DFT results

An Al atom (bonded to 2 C and Cl, and to F of the surface) of intact adsorbed AlMe2Cl on amorphous Al2O3 with 7.2 F atoms/nm² (adsorbate coverage of 0.90 per nm²) was studied in r²SCAN ΔSCF on r²SCAN+rVV10 geometries (remark: its lab check passed, but had no case like this; one small patch, and a learned potential made the glass; the surface is metastable, as it has a lower form; its calibration, in a metal, may not carry over; a bond of the surface opens), where its Al 2p3/2 core-level binding energy (CLBE, from the surface's pre-adsorption vacuum level, aligned to one measured peak) equals 80.08 eV.